First-principles data

r²SCAN+U+rVV10 gives Cs3PbMn2Br9 (space group P-3m1) an energy of formation of -1.6 eV/atom. r²SCAN+rVV10 predicts that Rb3Ce2InSe6 (space group C2/m) has an energy of formation of -1.7 eV/atom. r2SCAN gives MgZn4In (space group F-43m) an energy of formation of 0.0 eV/atom. r2SCAN gives double perovskite Sr2LuBiO6 an energy of formation of -2.7 eV/atom.